## hydroxylated monoclinic HfO2(001), with 7.6 bridging OH per nm², C atom (in C5H7O2; bonded to O and 2 C; one of 2 alike) of reacted acetylacetone (enol) (split into C5H7O2 (on Hf) and H (on O)), coverage 0.95 per nm²
r2SCAN ΔSCF on r2SCAN+rVV10 geometries results
remark: not checked against measurements; other products may be lower
C 1s CLS relative to the C bonded to O and 2 C in gas-phase acetylacetone (Hacac), with C–O bond 1.25 Å and C–C bonds 1.43 to 1.50 Å: -1.00 eV
initial-state part of the C 1s shift (relative to C bonded to O and 2 C in gaseous Hacac, C-O 1.25 Å, C-C 1.43 to 1.50 Å): 0.20 eV
final-state (screening) part of the C 1s shift (relative to C bonded to O and 2 C in gaseous Hacac, C-O 1.25 Å, C-C 1.43 to 1.50 Å): -1.20 eV

## α-cristobalite SiO2(101) with 4.9 single silanols per nm², reaction O-H* + Ge2H6 → O-GeH3* + GeH4 (first ligand exchange; GeH3 = germyl), 1.63 nm² cell
transition-state theory on HSE06-D3(BJ)//r2SCAN+rVV10 with a CCSD(T) cluster correction results
remark: r2SCAN+rVV10 missed its lab check on barriers
log10 of the first-order rate constant in s⁻¹ for barrier crossing from the adsorbed state at 300 °C: -7.0
log10 of the first-order rate constant in s⁻¹ for barrier crossing from the adsorbed state at 400 °C: -4.3

## otherwise H-terminated Si(001)-2×1, band of the antisymmetric deformation of GeH3 bonded to Ge (mixed with the antisymmetric deformation of GeH3 bonded to Si; 2 modes per cell) at the reacting site after the step Ge2H6(g) → GeH3* + GeH3* (at the two atoms of one dimer (bare Si and bare Ge)), supercell cross-section 2.4 nm²
rev-vdW-DF2 results
remark: not checked against measurements; the product may have lower forms
infrared intensity per cell for polarization perpendicular to the surface: 2.0 km/mol

## hydroxylated monoclinic ZrO2(-111), with 4.5 bridging OH per nm², F atom (bonded to C; accepting an H bond from O; one of 3 alike) of intact adsorbed hexafluorobutadiene, coverage 0.75 per nm²
r2SCAN ΔSCF on r2SCAN+rVV10 geometries results
remark: not checked against measurements
initial-state effect on the fluorine 1s binding-energy shift with respect to F bound to C in gas-phase C4F6, an average over 3 such atoms: -0.96 eV

## corundum (Al2O3), bismuth-for-aluminum substitution, charge +1, spin 1/2, about C3 symmetry, nucleus: O with 4 Al at 1.83 to 2.00 Å, 4.2 Å from the atom with the most spin, mean of 3 alike
DD-PBE0 on HSE06 geometries results
isotropic ¹⁷O HFCC: -5.53 MHz
uniaxial hyperfine constant b of the oxygen-17 nucleus (A∥ = a + 2b): -1.87 MHz
site spin magnetisation (Voronoi-cell integration): 0.010 electrons